## baddeleyite-type HfO2, La dopant on a Hf site paired with a Si dopant on a Hf site, C1 geometry, q = -1
PBEsol at r2SCAN's lattice results
remark: the structure may be metastable in r2SCAN
mean separation of the defect's silicon atom from 3 neighbouring oxygen atoms: 1.666 Å